formula	symmetry	method	result
BaRuAuP	P4/nmm	DFT (r2SCAN)	shortest Ru–P distance 2.32 angstrom; shortest Au–Au bond length 2.85 angstrom; shortest Ba–P distance 3.37 angstrom
Zr3Co4As4 (zirconium cobalt arsenide)	Pm, no. 6	DFT (r2SCAN)	shortest Co–As distance 2.32 angstrom; shortest Zr–As distance 2.66 angstrom; shortest Zr–Co distance 2.72 angstrom
intermetallic MgAu6Zn5	Immm, no. 71	DFT (r2SCAN)	shortest Au–Zn distance 2.71 angstrom; shortest Mg–Au distance 2.79 angstrom
intermetallic MoNiRh2	Pmmn, no. 59	DFT (r2SCAN)	shortest Mo–Rh distance 2.60 angstrom; shortest Ni–Rh distance 2.61 angstrom
TmPaN2Se	I4mm, no. 107	DFT (r2SCAN)	shortest Pa–N distance 2.17 angstrom; shortest Tm–N distance 2.25 angstrom; shortest Tm–Se distance 3.34 angstrom
Ag4RhF7 (silver rhodium fluoride)	C2/m, no. 12	DFT (r2SCAN)	shortest Rh–F distance 1.97 angstrom; shortest Ag–F distance 2.24 angstrom
Y2AgSb4 (yttrium silver antimonide)	P-4m2, no. 115	r2SCAN+rVV10	shortest Ag–Sb distance 2.69 angstrom; shortest Sb–Sb bond length 3.07 angstrom; shortest Y–Sb distance 3.18 angstrom
SrAl2Si2 (strontium aluminum silicide)	P63/mmc, no. 194	DFT (r2SCAN)	shortest Al–Si distance 2.52 angstrom; shortest Sr–Si distance 3.19 angstrom